Crystal	Space group	Case	Functional	Remark	⁷⁵As isotropic hfcc [MHz]	b(⁷⁵As) (anisotropic hf term, A∥ = a + 2b) [MHz]
zinc-blende GaAs	F-43m	W on Ga's site, charge 0, spin 1/2, about D2d symmetry, nucleus: As with 4 Ga at 2.45 to 2.46 Å, 6.17 Å from the atom with the most spin, mean of 4 alike	DD-PBE0 on HSE06 geometries	the ground state is unsure; the isotropic part lacks core polarization	9.79	1.55